Simulation summary

the (010) TaLaBa$_2$O$_6$ surface (C2/m, monoclinic) (12.3 Å film) was studied in PBE, where its surface energy σ equals 0.99 J/m2.
the (110) alpha-LaC$_2$ surface (16.8 Å film) was studied in LDA, where its surface energy σ equals 0.78 J/m2.
the (11-20) AlInZnO$_4$ surface (R3m, rhombohedral) (4.9 Å film) was studied in PBEsol (remark: doubtful: it includes the strain energy of another functional's geometry), where its surface energy σ equals 1.47 J/m2.
the (100) Cu$_2$YGe$_2$ surface (I4/mmm, tetragonal) (6.0 Å film) was studied in PBE (remark: doubtful: it includes the strain energy of another functional's geometry), where its surface energy σ equals 1.35 J/m2.
Within PBE, the (11-20) Mg$_4$SeTe$_3$ surface (P3m1, trigonal) (6.8 Å film) is found to have a surface energy σ of 0.31 J/m2.
the (010) InScYN$_3$ surface (Imm2, orthorhombic) (4.7 Å film) was studied in PBE, where its surface energy σ equals 0.83 J/m2.
Within vdW-DF-C09, the (11-20) surface of InAlSbAs (P3m1) (6.6 Å film) (remark: doubtful: it includes the strain energy of another functional's geometry) is found to have a surface energy σ of 0.66 J/m2.
Within SevenNet-l3i5 (machine-learned potential), the (11-20) NiCo$_2$Fe$_3$ surface (P-3m1, trigonal) (8.0 Å film) is found to have a surface energy σ of 2.30 J/m2.
The (110) surface of Fe4Co (I4/m) (13.5 Å film) was studied in r²SCAN (remark: doubtful: it includes the strain energy of another functional's geometry), where its surface energy σ equals 2.60 J/m2.
the (100) ZrO$_2$ surface (Pca2$_1$, orthorhombic) (10.5 Å film) was studied in PBE (remark: doubtful: it includes the strain energy of another functional's geometry), where its surface energy σ equals 1.11 J/m2. When ZrO2 (monoclinic, P21/c) is measured, the mean surface energy is 1.9 J/m² (surface enthalpy, derived from experimental data).
Within r²SCAN, the (100) surface of K2CdSiSe4 (I-4) (7.5 Å film) (remark: doubtful: it includes the strain energy of another functional's geometry) is found to have a surface energy σ of 0.24 J/m2.
The (010) surface of Sn2Si3CGe4 (Cm) (7.8 Å film) was studied in PW91 (remark: doubtful: it includes the strain energy of another functional's geometry), where its surface energy σ equals 0.66 J/m2.
Within PBE, the (100) PbCsBr$_3$ surface (I4/mcm, tetragonal) (4.0 Å film) (remark: doubtful: it includes the strain energy of another functional's geometry) is found to have a surface energy σ of 0.21 J/m2.
the (010) Sn$_2$PbO$_3$ surface (P2$_1$/m, monoclinic) (3.9 Å film) was studied in MACE-MPA-0 (machine-learned potential), where its surface energy σ equals 0.39 J/m2.
Within PBEsol, the (11-20) CSi$_3$ surface (R3m, rhombohedral) (9.9 Å film) is found to have a surface energy σ of 0.97 J/m2.
the (001) face-centered cubic Zr surface (6.8 Å film) was studied in r²SCAN, where its surface energy σ equals 1.51 J/m2. Measurements on Zr (α (hcp), P63/mmc) find a mean surface energy of 1.9 J/m².
The (11-20) surface of PdTeSe (P3m1) (3.9 Å film) was studied in PBE, where its surface energy σ equals 0.35 J/m2.
The (111) surface of W (Im-3m) (14.6 Å film) was studied in PBE, where its surface energy σ equals 3.49 J/m2. Experimentally, W (Im-3m) has a mean surface energy of 2.8 J/m² (solid-vapor surface).
the (11-20) TiHfC surface (R3m, rhombohedral) (6.3 Å film) was studied in PBEsol, where its surface energy σ equals 3.02 J/m2.
the (001) Zr$_2$ScC$_3$ surface (I4/mmm, tetragonal) (20.8 Å film) was studied in LDA, where its surface energy σ equals 2.03 J/m2.
The (010) surface of In3P2Sb (Imm2) (19.3 Å film) was studied in PET-MAD-S 1.6 (machine-learned potential), where its surface energy σ equals 0.72 J/m2.
Within MACE-MPA-0 (machine-learned potential), the (11-20) Co$_2$PBr surface (P-6m2, hexagonal) (9.6 Å film) is found to have a surface energy σ of 0.36 J/m2.
Within MACE-MPA-0 (machine-learned potential), the (100) surface of LiGaS2 (Pna21) (13.1 Å film) is found to have a surface energy σ of 0.48 J/m2.
The (11-20) surface of KNO3 (R3m) (5.5 Å film) was studied in PBE, where its surface energy σ equals 0.18 J/m2.
the (100) MgSr$_2$B$_2$O$_6$ surface (C2/m, monoclinic) (3.9 Å film) was studied in PBEsol, where its surface energy σ equals 1.08 J/m2.
The (110) surface of B2 TiZn (Pm-3m) (4.4 Å film) was studied in PET-MAD-S 1.6 (machine-learned potential), where its surface energy σ equals 1.99 J/m2.
Within PET-OMAD-S (machine-learned potential), the (100) Cu$_6$Pt surface (C2/m, monoclinic) (4.3 Å film) is found to have a surface energy σ of 1.78 J/m2.
the (110) Al$_2$NiRh surface (P4/mmm, tetragonal) (8.3 Å film) was studied in PBEsol, where its surface energy σ equals 1.84 J/m2.
Within SevenNet-l3i5+D3(BJ) (machine-learned potential), the (10-10) 2H-AlN surface (13.5 Å film) is found to have a surface energy σ of 2.61 J/m2.
The (11-20) surface of TiCu (P-6m2) (5.4 Å film) was studied in EAM (force field), where its surface energy σ equals 1.67 J/m2.
The (001) surface of Mo (Im-3m) (9.4 Å film) was studied in MEAM (force field), where its surface energy σ equals 2.94 J/m2. As measured, Mo (bcc, Im-3m) has a mean surface energy of 2.2 J/m².
Within r²SCAN, the (001) AlSc$_2$N$_3$ surface (I4/mmm, tetragonal) (6.5 Å film) (remark: doubtful: it includes the strain energy of another functional's geometry) is found to have a surface energy σ of 1.10 J/m2.